Calculated properties

compound & case & functional & remark & transition-state energy relative to the gas-phase reactant [eV] \\
\hline
*RhF$_{6}$ → *RhF$_{5}$ + *F on Rh(111) predosed with boron to 23.8 atoms nm⁻² & surface cell area 1.01 nm² & optB88-vdW//rev-vdW-DF2 & the same calculation in rev-vdW-DF2 missed its lab check on clean surfaces' barriers; the layer has a lower arrangement that the search missed; the surface itself rearranges; counts from the reactant's rearranged layer & -7.40 \\